With PBE, we obtain for a Ti_Zr center in ZrAlB4 (Pmmm) (biaxially strained by +1% in the (001) plane ({10-10} in parent hexagonal indices), 1 out of 4 replaced) a lattice constant a of 3.143 Å, a lattice constant b of 3.458 Å, a lattice constant c of 5.260 Å, a mean distance from the doped site to its 12 nearest neighbours of 2.464 Å and a change in volume per atom of -0.750 %.
With PBE, we obtain for Al3PAs2 (P3m1) a lattice constant a of 4.002 Å and a lattice constant c of 9.805 Å.